Computed values

Calculations on holes in Cd4Te3S (Pmm2) with r2SCAN + SOC (remark: The undoped crystal's own electrons and holes change the coefficient by 10 μV/K or more up to 10¹⁸ per cm³ at 900 K, and the second set's often at heavier doping and lower temperature too. Those values hang on the gap, and on giving electrons and holes the same relaxation time. r2SCAN usually makes a gap too narrow. HSE06 gives these bands a gap of 1.15 eV) yield a Seebeck coefficient at 300 K (doping 1e+18 per cm³) of 423 μV/K, a Seebeck coefficient at 300 K (doping 1e+19 per cm³) of 242 μV/K, a Seebeck coefficient at 300 K (doping 1e+20 per cm³) of 111 μV/K and a Seebeck coefficient at 300 K (doping 1e+21 per cm³) of 26 μV/K.